Computed values

Compound	System	Method	Remark	Band velocity relative to the undoped band's (corrected for the array's band folding, conduction band, at the level that 0.5 electrons per dopant would reach)	Spectral weight kept by the unfolded band (conduction band, at the level that 0.5 electrons per dopant would reach) [%]	Share of the band on Ti (conduction band, at the level that 0.5 electrons per dopant would reach) [%]	Share of the band on the replaced atom before doping (conduction band, at the level that 0.5 electrons per dopant would reach) [%]
β-Ga2O3 (C2/m) with Ti on 1.67% of the Ga sites (6.3×10²⁰ cm⁻³)	periodic array of neutral dopants, site beside 6 O, at the undoped r2SCAN lattice, no spin-orbit coupling	DFT-r2SCAN	not checked against measurements; dopant states pin the Fermi level, so the carrier count is an estimate	0.98	98	0.9	0.9